DFT results

formula & symmetry & system & theory & remark & unrelaxed E$_{form}$ [eV] & total magnetic moment change ΔM [μB] \\
\hline
Zr$_2$Co & I4/mcm & neutral $\mathrm{v_{Zr}}$ defect, Zr-rich chemical potentials & r²SCAN & ends as Co on Zr's site beside a vacancy of Co & 3.22 & 0.2 \\
ScGa3N4 & Cm & neutral Ga vacancy, site 2a at 0.75 0 0.42, Ga-rich & r²SCAN & - & 8.01 & 3 \\
LaRu3Si2 & P6/mmm & neutral La vacancy, La-rich & r²SCAN & - & 5.31 & 0.0 \\
Mg2CrTaN4 & P2/m & neutral Ta vacancy, Ta-rich & r²SCAN & - & 11.65 & 3 \\